disilicon dinitride oxide (space group Cmc21, #36), sinoite structure (lattice parameters c < b < a), tension along [100] under uniaxial stress / DFT (r2SCAN) / distance between the Si-O neighbours that the load stretches most (at 0% tensile strain): 1.625 Å / distance between the Si-O neighbours that the load stretches most (at 1% tensile strain): 1.630 Å / distance between the Si-O neighbours that the load stretches most (at 2.5% tensile strain): 1.638 Å / distance between the Si-O neighbours that the load stretches most (at 5% tensile strain): 1.653 Å / distance between the Si-O neighbours that the load stretches most (at 7.5% tensile strain): 1.669 Å / distance between the Si-O neighbours that the load stretches most (at 10% tensile strain): 1.687 Å